diffusion Monte Carlo on cohesion (with LDA's fixed nodes, against r2SCAN+rVV10) predicts that Mg<sub>3</sub>KCs<sub>2</sub>P<sub>3</sub> (space group P4/nmm, tetragonal) has a DMC correction to the cohesive energy of -0.12 eV/atom.

r2SCAN+U predicts that Mo<sub>2</sub>Ca<sub>3</sub>O<sub>7</sub> (space group Cc, monoclinic) has a heat of formation of -2.7 eV/atom.